Computed values

| crystal | space group | case | theory | result |
|---|---|---|---|---|
| RuNi3CuAl5 | P4mm | +3.6% shear strain between [100] and [001] | r2SCAN meta-GGA | mean NN distance 2.481 Å; minimum first-shell distance around Al 2.458 Å; longest Al bond length in the first coordination shell 3.022 Å |
| FePtNi6 | P4/mmm | -4.5% biaxial strain in the (001) plane, other dimensions held | DFT (PBEsol) | mean NN distance 2.393 Å; minimum first-shell distance around Ni 2.391 Å; longest Ni bond length in the first coordination shell 2.506 Å |
| MgLaScO4 | I4mm | on the lattice of MgLaLuO4 | r2SCAN meta-GGA | mean NN distance 1.990 Å; average distance from the Sc site to its 5 nearest neighbors 2.332 Å |
| willemite-II silicon nitride | - | +1.5% uniaxial strain along [111], other dimensions held | DFT (PBEsol) | mean NN distance 1.752 Å; minimum first-shell distance around N 1.751 Å; longest N bond length in the first coordination shell 1.761 Å |
| Ti3P2S3 | P-62m | on the lattice of Hf3P2S3 | DFT (PBEsol) | mean NN distance 2.485 Å; average distance from the Ti site to its 7 nearest neighbors 2.628 Å |
| SrPbPBr | - | 2D slab | DFT (PBEsol) | mean NN distance 2.886 Å; vertical distance between the top and bottom atoms 5.002 Å; a-axis lattice constant 4.190 Å; average distance from the Br site to its 3 nearest neighbors 2.979 Å |
| Ga2AlN3 | Immm | +1% uniaxial strain along [001], other dimensions held | r2SCAN meta-GGA | mean NN distance 2.069 Å; minimum first-shell distance around N 2.055 Å; longest N bond length in the first coordination shell 2.134 Å |
| PtNiSi2 | Pmc2_1 | -2.4% biaxial strain in the (100) plane, other dimensions held | DFT (PBE) | mean NN distance 2.305 Å; minimum first-shell distance around Pt 2.378 Å; longest Pt bond length in the first coordination shell 2.760 Å |